formula; system; method; remark; result
NH2/NH-terminated amorphous Si3N4 (4.3 NH2/nm², 4.3 NH/nm²); iodoethane adsorbed, 1.16 nm² of surface per supercell; r2SCAN+rVV10; "one patch of a glass that a learned potential made; the slab has a lower form"; "change in the cell's dipole moment on adsorption (positive if its positive end points outward) -0.37 e Å; zero-point correction to the adsorption energy 0.02 eV; harmonic entropy of adsorption (250 °C, 1 bar) -160 J/(mol K)"
bare (110) face of molybdenum; N,N-dimethylaniline adsorbed, 1.12 nm² of surface per supercell; r2SCAN+rVV10; -; "change in the cell's dipole moment on adsorption (positive if its positive end points outward) 0.80 e Å; change in work function on adsorption -1.33 eV; zero-point correction to the adsorption energy -0.08 eV; harmonic entropy of adsorption (250 °C, 1 bar) -231 J/(mol K)"